Crystal	Symmetry	Functional	Result
Ti2CrCu	P4/mmm	r2SCAN meta-GGA	number of 3d electrons per titanium atom in filled states 2.9; band center ε_3d − EF of occupied Ti states -1.72 eV; number of 3d electrons per chromium atom in filled states 5.2; band center ε_3d − EF of occupied Cr states -1.81 eV; number of 3d electrons per copper atom in filled states 9.6; band center ε_3d − EF of occupied Cu states -3.57 eV
Ni3MoO4(TeO3)2	P2_12_12_1, orthorhombic	r2SCAN+U	number of 3d electrons per nickel atom in filled states 8.2; centre of gravity of the occupied Ni 3d states with respect to the top of the valence band -2.46 eV; number of 4d electrons per molybdenum atom in filled states 3.4; centre of gravity of the occupied Mo 4d states with respect to the top of the valence band -4.44 eV; number of 5s electrons per tellurium atom in filled states 1.3; centre of gravity of the occupied Te 5s states with respect to the top of the valence band -8.09 eV
C2H14CuF8N2O4V2	P-1, triclinic	r2SCAN+U+rVV10	number of 3d electrons per vanadium atom in filled states 2.9; centre of gravity of the occupied V 3d states with respect to the top of the valence band -3.41 eV; number of 2p electrons per carbon atom in filled states 2.9; centre of gravity of the occupied C 2p states with respect to the top of the valence band -6.13 eV; number of 2p electrons per oxygen atom in filled states 4.8; centre of gravity of the occupied O 2p states with respect to the top of the valence band -4.39 eV
C18H14Cl4CuN4O10	P-1	r2SCAN+rVV10	number of 2p electrons per nitrogen atom in filled states 3.2; centre of gravity of the occupied N 2p states with respect to the top of the valence band -6.43 eV; number of 1s electrons per hydrogen atom in filled states 0.5; centre of gravity of the occupied H 1s states with respect to the top of the valence band -7.59 eV; number of 3p electrons per chlorine atom in filled states 5.1; centre of gravity of the occupied Cl 3p states with respect to the top of the valence band -3.72 eV
scheelite-type cesium pertechnetate	-	r2SCAN meta-GGA	number of 5p electrons per cesium atom in filled states 6.0; centre of gravity of the occupied Cs 5p states with respect to the top of the valence band -4.94 eV; number of 4d electrons per technetium atom in filled states 4.2; centre of gravity of the occupied Tc 4d states with respect to the top of the valence band -3.75 eV; number of 2p electrons per oxygen atom in filled states 4.7; centre of gravity of the occupied O 2p states with respect to the top of the valence band -1.43 eV
Pd-Cu-Ag compound Pd7CuAg4	P-3m1, trigonal	r2SCAN meta-GGA	number of 4d electrons per palladium atom in filled states 9.4; band center ε_4d − EF of occupied Pd states -2.23 eV; number of 3d electrons per copper atom in filled states 9.8; band center ε_3d − EF of occupied Cu states -2.05 eV; number of 4d electrons per silver atom in filled states 9.9; band center ε_4d − EF of occupied Ag states -4.38 eV
Ac4O4(PO4)Cl	Pmn2_1, orthorhombic	r2SCAN meta-GGA	number of 2p electrons per oxygen atom in filled states 4.8; centre of gravity of the occupied O 2p states with respect to the top of the valence band -1.76 eV; number of 3p electrons per chlorine atom in filled states 5.4; centre of gravity of the occupied Cl 3p states with respect to the top of the valence band -1.96 eV
LaCeNiSe4 (lanthanum cerium nickel selenide)	P2_1/m, monoclinic	r2SCAN meta-GGA	number of 3d electrons per nickel atom in filled states 8.8; band center ε_3d − EF of occupied Ni states -1.91 eV; number of 4p electrons per selenium atom in filled states 4.5; band center ε_4p − EF of occupied Se states -3.30 eV